Computed values

DD-r2SCAN gives the point defect P(S) in cubic zinc(II) sulfide (N↑ − N↓ equivalent to 1 μB at q = 0 and 0 μB at q = -1) (remark: from an extrapolated curve; such barriers missed their lab check, and real ones can be far lower) a classical capture barrier from the configuration-coordinate curves (hole capture at charge -1) of 0.46 eV. HSE06 on r2SCAN geometries gives an O atom (bonded to 1 Ga and 2 Zn; to 2 Ga and 2 Zn without the defect; 2.74 Å from the defect) at an O vacancy holding one H (charge -1; as H on metal; the missing O was bonded to 1 In, 2 Ga and 1 Zn; nearest metals Ga at 1.6 Å, Ga at 1.6 Å, Zn at 2.1 Å, In at 2.1 Å and In at 3.7 Å) in amorphous phase of In-Ga-Zn-O with 2:1:1 cation stoichiometry (remark: such values missed their lab check; a learned potential made the glass; it may ionize in a larger cell; metals trap two of the electrons, and in HSE06 such forms are almost never as stable as charge +1) a quadrupole coupling C_Q of ¹⁷O of -4.32 MHz. LC-ωPBE-D3(BJ)/SMD//B3LYP-D4 gives the aqueous cleavage of the Sn-O bond of Sn(OH)3-OGa(OH)2(H2O) (a cluster model of an oxide of In, Ga, Zn or Sn, such as IGZO or ITO) by oxalic acid (3 further explicit waters, etchant at 1 mol/L, a path on which the metal first binds the new group) (remark: this method missed its lab check; no saddle was found, so a constrained structure stands in for it; includes the metal's uptake of water; the metal may hold too few waters; forms with a further bridge, which can be much lower, were left out) a Gibbs energy of the third transition state relative to the separated reactants (Sn-O breaks, 25 °C) of -71.9 kJ/mol. B3LYP-D4/C-PCM predicts that the first transition state in the aqueous cleavage of the Zr-O bond of Zr(OH)3-OZr(OH)3 (a cluster model of ZrO2) by acetic acid (3 further explicit waters, etchant at 1 mol/L, a path on which the metal first binds the new group; at this point: Zr-O forms and H transfer) has a Zr-O distance (bond to the leaving group) of 2.181 Å, a magnitude of the imaginary frequency of 34 cm-1, a Zr-O distance (forming bond) of 3.406 Å and an angle between the forming bond and the bond to the leaving group of 69 degrees. HSE06-D3(BJ)//r2SCAN+rVV10 predicts that the ligand transfer F* + HI → I* + HF, which hands I to a top Al atom (originally bonded to 5 F) on α-AlF3(11-20) (1.39 nm² cell) (remark: r2SCAN+rVV10 missed its lab check on barriers; a more strongly bound state lies off this path) has an overall barrier (largest rise from any state to a later one, desorption included) of 0.91 eV. r2SCAN on HSE06 geometries predicts that the N(O)-V(Y) complex in bixbyite yttrium(III) oxide (charge 0, spin 1, on the Y site with 6 O at a mean 2.28 Å, about C1 symmetry, nucleus: N with 1 O at 1.26 Å and 2 Y at 2.70 to 2.75 Å, part of the defect and with the most spin) (remark: in a test radical the isotropic part was over 25% off the all-electron value) has an isotropic ¹⁴N hyperfine coupling a of 39.1 MHz and an axial ¹⁴N hyperfine coupling b (A∥ = a + 2b) of -18.5 MHz. HISS gives the Sn(In)-W(In) complex in IGZO (InGaZnO4) (P2/m) (ordered cation sublattice, on the In site of 6 O neighbours (2.19 Å mean bond length) and the In site of 6 O neighbours (2.19 Å mean bond length), net spin 1 μB at +3, 2 μB at +2, in a metastable state at +2) (remark: the pair isn't bound at some charges; the carrier changes its orbital on the way; from an extrapolated curve; such barriers missed their lab check, and real ones can be far lower) a classical capture barrier from the configuration-coordinate curves (electron capture at charge +3) of 0.00 eV and a classical capture barrier from the configuration-coordinate curves (hole capture at charge +2) of 0.71 eV. r2SCAN predicts that near-interfacial B_i defect in an a-Al2O3/a-InGa3Zn2O8 stack (1.4 Å into the amorphous InGa3Zn2O8 from interface 2, bonded to 4 O at charge +3, bonded to 1 Ga + 2 O at charge +1) (remark: one site in one model; one charge is only metastable; includes a wider rearrangement of the stack; not converged with the cell's size; an unsure charge correction; its depth differs with its charge; the same calculation in HSE06 missed its lab check) has a transition level above valence band of amorphous InGa3Zn2O8 (+3/+2) of 4.35 eV. r2SCAN ΔSCF gives the Au(Si)-Na(i) complex in silicon (Si) (charge -2, atom: Au with 4 Si at 2.31 to 2.44 Å and 1 Na at 2.55 Å, part of the defect) (remark: such values missed their lab check, which had only other elements; the reference defect: the ground state's spin is unsure; one k-point can split like atoms by about 0.3 eV; the frozen core may make Au's shifts too large) an initial-state part of the Au 4f shift (relative to Au on Si's site at charge -1) of -1.11 eV. ωB97M-V/SMD//B3LYP-D4 predicts that the Ge-H bond cleavage of cluster GeH(SiH3)2-H (SiGe model) by OH⁻(aq) with N(CH3)4⁺(aq) (3 additional explicit water molecules, 1 M preassociated etchant, direct pathway without adduct formation) (remark: this method missed its lab check; rough, as its top isn't a saddle; ωB97M-V's barriers for Ge and SiGe are far above those from measured etch rates) has a gas-phase electronic part of the Gibbs energy barrier at 25 °C of 82.0 kJ/mol, a continuum solvation part of the Gibbs energy barrier at 25 °C of -3.3 kJ/mol, a zero-point part of the Gibbs energy barrier at 25 °C of -3.1 kJ/mol, a thermal enthalpy part of the Gibbs energy barrier at 25 °C of 3.4 kJ/mol and an entropic (-TΔS) part of the Gibbs energy barrier at 25 °C of 45.5 kJ/mol. transition-state theory on r2SCAN+rVV10 gives the reaction Si-O + HBr → Si-Br + H-O of one molecule with one Si-O bond in amorphous HfSiO4 network (one bond selected for low TS and product energies, r = 1.6 Å, CN(attacked Si) = 4 O, CN(leaving O) = 2 Si, angle at the leaving atom 130°) (remark: not checked against measurements; a learned potential made the glass; other bonds change too; the search is unsure in glasses with a metal; the highest of 2 saddles; includes the molecule's move from another atom, where it may react more easily; the attacked bond doesn't fully break; a higher saddle may lie on the way; no tunnelling or back reaction) a log10 of the rate constant in s⁻¹ (once the molecule is beside the bond, 400 °C) of 11.3 and a log10 of the rate constant in s⁻¹ (once the molecule is beside the bond, 900 °C) of 11.9. r2SCAN predicts that an O atom (bonded to 2 In and 1 Ga; 2.77 Å from the defect) at an O vacancy (charge +2; the missing O was bonded to 4 In; nearest metals In at 2.3 Å, In at 2.3 Å, In at 2.5 Å, In at 2.7 Å and Ga at 3.8 Å) in amorphous indium gallium oxide with an atomic In:Ga ratio of 2:1 (remark: not checked against measurements; a learned potential made the glass; without the cell's charged background, about 0.2 eV higher per unit of positive charge; with the core hole its sign may differ) has an initial-state O 1s binding-energy shift (relative to its element's mean in the defect-free film) of 0.15 eV and an initial-state O 1s binding-energy shift (relative to the same atom without the defect) of 0.48 eV. LDA gives a 5-layer stack of H-MoTe2 in AbA CaC AbA BcB CaC stacking (sites lettered from the bottom, anions in capitals) (remark: not checked against measurements; the LDA lacks long-range dispersion) an interlayer binding energy (per interface) of 13.63 meV/Å². r2SCAN+rVV10 gives a shorted capacitor of polar (Pca21) HfO2 (001) between Ti-ended TiN(111) electrodes (8 cation planes thick, rock-salt TiN strained to fit the film, abrupt single-domain model, polarization counted from cubic fluorite, with 1/2 O removed for each outermost cation at its top interface, polarized away from the top interface) (remark: not checked against measurements) an out-of-plane electric field in the film (negative if it opposes the polarization) of 0.1 MV/cm. ωB97M-V/SMD//B3LYP-D4 predicts that the aq. reaction producing SiF(CH3)2(CH2CH3) + SiH3(OH) from Si(CH3)2(OSiH3)(CH2CH3) + HF (1 M in pure H2O, no dissociation, no explicit solvent waters) (remark: checked against only a few measurements; the continuum hydrates HF too weakly) has a Gibbs energy of reaction at 25 °C of -35.5 kJ/mol and an electronic energy of reaction of -29.7 kJ/mol. rev-vdW-DF2//r2SCAN+rVV10 gives the reaction Si2H6(g) → SiH3* + SiH3* (dissociative adsorption; SiH3 goes to the Al adatom and SiH3 to the Al rest atom) at an adatom and the nearest rest atom (bare Al and bare Al) on clean AlN(0001) slab with Al adatoms in 2×2 periodicity (simulation box cross-sectional area: 1.00 nm2) (remark: not checked against measurements) an adsorption energy before reaction (negative if bound) of -0.84 eV.